Simulation summary

- hexagonal AgCd (No. 187): DFT (r2SCAN) c13 66.59 GPa, c33 147.4 GPa, c44 31.24 GPa, ν (Hill average) 0.370, longitudinal sound velocity v_l (polycrystalline) 3.430 km/s, polycrystalline shear wave velocity 1.556 km/s
- rhombohedral BAlAsSb (No. 160): PBE+D3 c13 31.51 GPa, c33 189.4 GPa, c44 45.91 GPa, ν (Hill average) 0.212, empirically estimated Vickers hardness 8.330 GPa, longitudinal sound velocity v_l (polycrystalline) 5.704 km/s
- Li3LaPAs (P3m1): DFT (PBE) c13 22.78 GPa, c33 118.0 GPa, c44 41.96 GPa, ν (Hill average) 0.195, longitudinal sound velocity v_l (polycrystalline) 5.257 km/s, polycrystalline shear wave velocity 3.236 km/s
- trigonal ScInAl₂N₄ (No. 156): DFT (PBE) c13 101.3 GPa, c33 267.7 GPa, c44 60.58 GPa, ν (Hill average) 0.303, longitudinal sound velocity v_l (polycrystalline) 7.578 km/s, polycrystalline shear wave velocity 4.031 km/s
- tetragonal TiInN₂ (No. 123): DFT (r2SCAN) c13 157.6 GPa, c33 294.7 GPa, c44 112.0 GPa, ν (Hill average) 0.281, longitudinal sound velocity v_l (polycrystalline) 7.285 km/s, polycrystalline shear wave velocity 4.023 km/s
- rhombohedral Al₄AsSb₃ (No. 160): DFT (PBEsol) c13 31.31 GPa, c33 110.8 GPa, c44 26.85 GPa
- chalcopyrite magnesium silicon arsenide: DFT (LDA) c13 55.79 GPa, c33 71.68 GPa, c44 42.94 GPa, ν (Hill average) 0.312, longitudinal sound velocity v_l (polycrystalline) 5.307 km/s, polycrystalline shear wave velocity 2.775 km/s
- TiIr2Al (P4/mmm): DFT (r2SCAN) c13 174.7 GPa, c33 376.0 GPa, c44 112.0 GPa, ν (Hill average) 0.291, longitudinal sound velocity v_l (polycrystalline) 5.523 km/s, polycrystalline shear wave velocity 2.997 km/s